La-doped polar orthorhombic ZrO₂ (Pca2₁) with La on 12.5% of cation sites and charge-compensating vacancies on 3.12% of O sites, clamped to the polar phase's (001) plane at +2% biaxial strain, in its own lowest orientation, one quasi-random Zr28La4O62 cell | HSE06 on r2SCAN+rVV10 geometries (remark: not checked against measurements; the polar phase is strongly distorted; the best-oriented polar phase is strongly distorted) | highest occupied electronic level measured from that of the polar Pca2_1 film, with energies lined up at the anions -0.02 eV | E_CBM − E_CBM(polar Pca21 film), aligned at the anions 0.03 eV
WSi₂ [I4/mmm], iron diffusion via vacancies, on W's site, paired with a vacancy of W, rich limits set by the pure elements or spontaneous vacancies, ignoring other compounds | RPBE on r2SCAN geometries (remark: the same calculation in r2SCAN missed its lab check; may not be converged with the cell's size; an upper bound; diffusion in real samples may be far faster) | Q with thermal equilibrium vacancies (W-rich limit) 9.15 eV | Q with thermal equilibrium vacancies (Si-rich limit) 8.24 eV
sandwich of non-crystalline SiO₂ between tungsten (110) slabs enriched in oxygen by 1.8 atoms per nm², O atom (bonded to 1 Si at 1.60 Å and 1 Al at 1.72 Å with an angle of 123°; bonded to the added Al; 4.2 Å into the amorphous SiO2 from the electrode's outer plane) at Al on Si's site (3.0 Å into the amorphous SiO2 from the electrode's outer plane) in a stack | r2SCAN ΔSCF (remark: atoms' shifts narrowly missed their lab check; one small model of the interface; the stack has a lower, rebuilt form; includes a wider rearrangement of the stack) | EB(O 1s, with defect) − EB(O 1s, same atom without defect) -1.44 eV
a-In–Ga–Zn–O with cation ratio In:Ga:Zn = 2:3:1, Zn atom (bonded to 5 O; to 4 O without the defect; 2.40 Å from the defect) at interstitial H (charge -1; as a hydroxyl; nearest metals Zn at 2.4 Å, In at 2.5 Å, In at 2.5 Å, Ga at 2.7 Å and Ga at 2.7 Å) | r²SCAN (remark: not checked against measurements; a learned potential made the glass; metals trap two of the electrons, and in HSE06 such forms are almost never as stable as charge +1; without the cell's charged background, about 0.2 eV higher per unit of positive charge; with the core hole its sign may differ) | initial-state zinc 1s core-electron binding energy minus its mean value in the film without defects -0.47 eV | Zn 1s BE shift (initial state only, same atom, defective minus pristine) -0.30 eV
pristine NiAl(110), ordered monolayer of C6H6O (R-OH → RO* + ½ H2, R = phenyl), 3.46 molecules per nm², 2 per cell | r2SCAN+rVV10 on rev-vdW-DF2 geometries (remark: not checked against measurements) | grafting energy per molecule from the vapour onto the ungrafted surface (favourable when negative) -1.05 eV | work function of the bare surface 4.86 eV
non-crystalline SiCN hydrogenated to 21 at.% H (cell formula Si₄₆N₃₂C₂₆H₂₈), reaction Si-N + HCl → Si-Cl + H-N of one molecule with one Si-N bond, at one 1.73 Å bond picked as typical, with the attacked Si bonded to 2 N and 2 C, and the leaving N to 3 Si at angles of 121° and 122° to the bond | transition-state theory on r2SCAN+rVV10 (remark: not checked against measurements; the glass is a bond-switching model; the attacked bond doesn't fully break; no tunnelling or back reaction) | log10 of the attempt frequency in s⁻¹ at 25 °C, including the zero-point energy factor 14.2 | log10 of the attempt frequency in s⁻¹ at 400 °C, including the zero-point energy factor 13.4 | log10 of the attempt frequency in s⁻¹ at 900 °C, including the zero-point energy factor 13.2
H/Ge(110) at a coverage of one H on every top-layer Ge atom, etch step (*Ge)(*GeH)GeI2 + HI(g) → (*Ge)GeI3 + *GeH2 (HI breaking the Ge-Ge chain bond; once the site has reacted with 1 HI), 1.36 nm² cell | RPBE//r2SCAN+rVV10 (remark: not checked against measurements) | ΔE_ads prior to reaction (< 0 when bound) 0.09 eV
clean GaN(101̄0) surface, surface Ga atom (bonded to 3 N, and to N of the adsorbate; 0.1 Å below the adsorbate-free surface's top heavy atom; one of 2 alike) beside reacted SiH(NMe2)3 (split into C4H13N2Si (on Ga and N) and C2H6N (on Ga)), coverage 1.01 per nm² | r2SCAN ΔSCF on r2SCAN+rVV10 geometries (remark: its lab check passed, but had no case like this; its calibration, in a metal, may not carry over; other products may be lower) | Ga 2p3/2 binding energy (referenced to the vacuum level of the adsorbate-free surface, calibrated to one measured line) 1121.73 eV
hydroxylated (0001) surface of hexagonal La₂O₃ with 10.0 OH groups per nm², reaction O-H* + WF6 → O-WF5* + HF (first ligand exchange), 1.20 nm² cell | r2SCAN+rVV10 (remark: other bonds change too) | W–O distance for the bond formed in the reaction, in the product 1.80 Å
α-cristobalite SiO2(101) with 4.9 single silanols per nm², band of the Si-C stretch of CH2 bonded to C and Si (mixed with the symmetric Si-O stretch of O bonded to two Si; skeletal bend at Si bonded to C, two Cl and O; one mode per cell) at the reacting site after the step O-H* + Si(nPr)Cl3 → O-Si(nPr)Cl2* + HCl, 1.6 nm² cell | r2SCAN+rVV10 (remark: not checked against measurements; the product may have lower forms) | infrared band strength per cell for out-of-plane polarisation 0.0 km/mol
a-In–Ga–Zn–O with cation ratio In:Ga:Zn = 4:1:1, In atom (with a share of the trapped electrons; neighbours O at 2.05, 2.19, 2.28 and 2.47 Å; nearest metal In at 2.89 Å; 5.79 Å from the defect) at interstitial H (charge -1; as a hydroxyl; nearest metals In at 2.6 Å, In at 2.7 Å, In at 2.8 Å, Zn at 3.2 Å and In at 3.2 Å) | LAK ΔSCF on r2SCAN geometries (remark: not checked against measurements; a learned potential made the glass; it may ionize in a larger cell; metals trap two of the electrons, and in HSE06 such forms are almost never as stable as charge +1; without the cell's charged background, about 0.2 eV higher per unit of positive charge) | In 3d core-level binding energy shift relative to the In average in the defect-free film -0.72 eV
reaction TiCl4* → TiCl3* + Cl* on Al-terminated γ-TiAl(110) precovered with 3.7 CH3CH(CH2)CH3 per nm², 1.37 nm² cell | RPBE//rev-vdW-DF2 (remark: the barrier may be too high, as the path starts above the reactants' lowest state; the surface itself rearranges; the layer rearranges into a higher form than its reference, and a lower one may exist; may include a further rebuilding of the surface; any barrier to entering the layer is left out) | saddle-point energy with respect to the gaseous reactant 1.85 eV
a 5-atom W cluster on bare monoclinic WO3(001), unreacted with the surface | r2SCAN+rVV10 (remark: this method missed its lab check; an atom lies within the surface; may include a change of the surface itself; the flat form isn't level) | relative energy of the upright or heaped isomer with respect to the flat-lying isomer -1.75 eV
adsorbed H₂ reacting with adsorbed Cl to give adsorbed HCl plus adsorbed H on the Al/Ir-terminated (110) surface of IrAl precovered with 7.8 Cl per nm², 1.02 nm² cell | r2SCAN+rVV10//rev-vdW-DF2 (remark: the same calculation in rev-vdW-DF2 missed its lab check on clean surfaces' barriers; the layer rearranges into a higher form than its reference, and a lower one may exist; the clean surface's value is doubtful; it binds differently on the clean surface) | transition-state destabilisation relative to the clean surface, both energies referenced to the gas (positive = less stable) 0.73 eV
gaseous CoClBr2, name: dibromochlorocobalt | binary-encounter-Bethe (BEB) theory on G0W0 levels//ωB97X-D3(BJ) (remark: not checked against measurements) | total cross section for ionization by electron impact at 12 eV 0.353 Å² | total cross section for ionization by electron impact at 15 eV 2.52 Å² | total cross section for ionization by electron impact at 20 eV 5.95 Å² | total cross section for ionization by electron impact at 30 eV 10.3 Å² | total cross section for ionization by electron impact at 50 eV 13.7 Å² | total cross section for ionization by electron impact at 70 eV 14.3 Å²
m-HfO₂, (Zr_Hf–Zr_Hf) defect complex, charge -1, spin 1/2, about C1 symmetry, nucleus: Zr with 7 O at 2.10 to 2.27 Å, part of the defect, 3.29 Å from the atom with the most spin | DD-PBE0 on HSE06 geometries (remark: not checked against measurements) | e²qQ/h (⁹¹Zr) -17.2 MHz
the gas-phase ligand exchange AlF3 + SiCl(CH3)3 → AlClF2 + SiF(CH3)3 | PW6B95-D3(BJ)//ωB97X-D3(BJ) (remark: not checked against measurements; the saddle lies below the separated products) | Δ‡H at 298 K (singlet PES, referenced to separated reactants) -28.5 kJ mol⁻¹
hydroxylated α-Al₂O₃(0001) slab bearing 15.3 bridging OH per square nanometer of surface, band of the O-H stretch of hydrogen-bonded OH bonded to two Al (the lower in wavenumber of 2 such; one mode per cell) at the reacting site before the step O-H* + O-Hf(OH)3* → (O)2Hf(OH)2* + H2O (earlier: HfCl4 binds at O-H and loses Cl as HCl, then H2O replaces the grafted group's Cl with OH, releasing HCl (three times)), 1.4 nm² cell | rev-vdW-DF2 | d_avg of the bonds involved in the stretching mode 0.984 Å
pristine InP(110), etch step HF(g) → F (on 1 In) + H (on 1 P) (HF splitting its H-F bond, starting over In and P), 1.47 nm² cell | transition-state theory on HSE06-D3(BJ)//r2SCAN+rVV10 (remark: not checked against measurements) | log10 reaction rate (s⁻¹ per free site, from gas, 1 Torr, 600 °C) 4.8 | log10 of the rate constant in s⁻¹ for reaction from the adsorbed state at 25 °C 8.1 | log10 of the rate constant in s⁻¹ for reaction from the adsorbed state at 250 °C 9.9 | log10 of the rate constant in s⁻¹ for reaction from the adsorbed state at 600 °C 10.8
a Ge dangling bond (backed by three O) with added F near the interface of GeO2 on Ge(001), 3.6 Å into the amorphous GeO2 from interface 2 | r²SCAN (remark: one site in one model; a nearby site is lower; a lower state of another sort isn't counted; the site was built around H, so may be tight; a lower structure may be missing; not checked against measurements) | passivation energy relative to F₂ molecules (negative if exothermic) with the Fermi level at Ge midgap -4.37 eV | energy change on passivation by HF, giving off 1/2 H₂, with the Fermi level at the centre of the germanium band gap (negative if energy is released) -1.56 eV
a-In–Ga–Zn–O with cation ratio In:Ga:Zn = 3:1:2, Zn atom (bonded to 5 O; 3.90 Å from the defect) at an O vacancy (charge 0; the missing O was bonded to 3 In and 1 Ga; nearest metals In at 1.5 Å, Ga at 1.8 Å, In at 2.3 Å, In at 2.4 Å and Zn at 3.0 Å) | r²SCAN (remark: not checked against measurements; a learned potential made the glass; it may ionize in a larger cell; with the core hole its sign may differ) | initial-state zinc 1s core-electron binding energy minus its mean value in the film without defects -0.11 eV | Zn 1s BE shift (initial state only, same atom, defective minus pristine) 0.03 eV
4H-SiC [P63mc], Br on C's site, 4H polytype, hexagonal (h) C site, charge +3 | PBEsol (partly with r2SCAN force constants) + T-matrix (remark: not checked against measurements; the defect's scattering is probably a little low; a charged defect's resonance can depend on the cell's size; from a small supercell, whose images affect the defect strongly) | ν_res, lowest resonant scattering frequency of phonons, sharp or broad, from phase shifts 4.7 THz
substitutional nitrogen impurity (N_O) in an amorphous oxide of In and Zn in the atomic ratio 5:1, mean over sites | DD-PBE0 (remark: a learned potential made the glass; not checked against measurements, and a related check on crystals missed; a single hole may be bound too weakly) | effective U of the defect -0.10 eV
wurtzite-type SrO supercell (16 f.u.) with 1 Be substituting for Sr, stress-free, space group P1 | HSE06 on r2SCAN+rVV10 geometries (remark: not checked against measurements; the wurtzite cell's phonons weren't tested) | calculated band gap 3.98 eV